DFT results

compound & symmetry & functional & frequency of the lowest Γ-point optical mode (negative values denote imaginary frequencies) [cm^-1] & lattice thermal conductivity (κ_xx + κ_yy + κ_zz)/3 at 300 K [W/mK] & phonon thermal conductivity perpendicular to the c-axis at 300 K [W/mK] & c-axis phonon thermal conductivity κ_ph at T = 300 K [W/mK] & lattice thermal conductivity (κ_xx + κ_yy + κ_zz)/3 at 300 K with one isotope per element [W/mK] \\
\hline
trigonal GaSnO₃ & P3̄1m, #162 & PET-OMat-S (machine-learned potential) & 107.1 & 20.91 & 26.32 & 10.10 & 21.42 \\